RbCu$_5$Au$_4$Ge$_4$ [#140] / GGA-PBEsol / modulus of rigidity (G): 34 GPa / Young's modulus: 91 GPa